Simulation summary

Q: What does DD-RSH-CAM give for orthorhombic Ga3Al2B3P8 (P222)?
A: The calculated band gap Eg is 1.50 eV.